Calculated properties

hydrogen-transfer step CH3CH2OH* + Me-amd* → CH3CH2O* + HMe-amd* over Ru(0001), HMe-amd: N,N'-dimethylacetamidine, Me-amd: N,N'-dimethylacetamidinate by rev-vdW-DF2 (remark: this method missed its lab check) => activation energy relative to the separately adsorbed reactants 0.22 eV
CHCHC(O)CCHC* + O* -> CCHC(O)CCHC* + OH* on Mo (110) by optB88-vdW//rev-vdW-DF2 (remark: the same calculation in rev-vdW-DF2 missed its lab check) => activation energy relative to the separately adsorbed reactants 1.64 eV